Simulation summary

AgCrF₄ in Pmna, no. 53
functional: r2SCAN+U
⟨μ_spin(Cr)⟩ including induced moments: 3 μ_B

Sr2MnGaO5 in Fmmm
functional: DFT (r2SCAN)
⟨μ_spin(Mn)⟩ including induced moments: 3.88 μ_B

Co₂Cs₂PtSe₄ in Fmmm, no. 69
functional: DFT (r2SCAN)
⟨μ_spin(Co)⟩ including induced moments: 1.14 μ_B

FeO₆TaZn₂ in P2₁/m, no. 11
functional: DFT (r2SCAN)
⟨μ_spin(Fe)⟩ including induced moments: 4.89 μ_B